- HfPd3 on 4H-SiC(000-1): DFT (r2SCAN) energy per unit interface area 1.54 J m⁻²
- Ca5Au2 in contact with Si(110): r2SCAN with HSE06 band edges (remark: this method failed its lab check) Schottky barrier Φn 0.49 eV, Schottky barrier Φp 0.63 eV
- Rh(111) on GeO2(0001) (quartz structure): r2SCAN+rVV10 with HSE06 band edges Schottky barrier Φn 0.58 eV
- Bi(0001) on a ZrSiO4(101) substrate: r2SCAN+rVV10 interfacial separation 2.65 Å
- monoclinic MoO2(010)/LaGaO3(110): r2SCAN+rVV10 shortest interatomic distance across the interface 1.91 Å, interface dipole Δ 2.43 eV
- MgAg(110)/YScO3(001): r2SCAN+rVV10 shortest interatomic distance across the interface 1.97 Å, interface dipole Δ 1.27 eV
- RuAl in contact with Ge(111): r2SCAN with HSE06 band edges (remark: this method failed its lab check) Schottky barrier Φn 0.69 eV, Schottky barrier Φp -0.04 eV
- Pnma PtSi(011) on P-3m1 CaMg2Sb2(10-11): r2SCAN+rVV10 shortest interatomic distance across the interface 2.57 Å, interface dipole Δ 1.70 eV